First-principles data

r2SCAN+rVV10 predicts that Zr3Cu4Ge2 (P-62m) has a crystal density of 7.93 g/cm³, an energy above the convex hull of competing phases of -17 meV atom⁻¹, an E$_{coh}$ of 5.28 eV atom⁻¹ and a density of states at the Fermi level of 0.35 per eV per atom.

the study of doping limits (r2SCAN+rVV10, against HSE06's band edges) gives AgCdGaTe3 (C222) a p-type pinning energy relative to the VBM of 0.15 eV and an E$_C$ − E$_F$ at the n-type doping limit of 0.24 eV.

r2SCAN predicts that VFeCoGa (F$\bar{4}$3m) has an atomic volume of 11.9 Å³/atom.

r2SCAN gives the (101) facet of Nb$_2$N$_3$ (Pnma) a specific surface energy of 1.71 J/m2.

HSE06, as a correction to r2SCAN+rVV10 predicts that the (001) facet of KMgSb (P4/nmm) has an ionization potential from the HSE06 hybrid functional of 2.53 eV and a depth of the HSE06 conduction band minimum below the vacuum level of 0.63 eV.

r2SCAN+rVV10 gives Ca2LaZn (C2/m) (remark: the magnetic order is undecided) a max. atomic moment of 0.14 μB, a net magnetization of 0.04 T and an absolute value of the spin polarization at E$_F$ of 50 %.

r2SCAN+rVV10 gives Ca2Pd4Al3 (Cmce) a magnetic moment per atom of 0.00 μ_B/atom.

r2SCAN predicts that beta-tungsten monoboride (Cmcm) has a crystal density of 15.62 g/cm³, an energy above the convex hull of competing phases of 15 meV atom⁻¹, an E$_{coh}$ of 7.44 eV atom⁻¹ and a density of states at the Fermi level of 0.38 per eV per atom. When WB (Cmcm) is measured, the density is 16 g/cm³ (β). When WB (tetragonal, I41/amd) is measured, the cohesive energy is 7.73 eV per atom (atomization energy from thermochemical data at 298 K).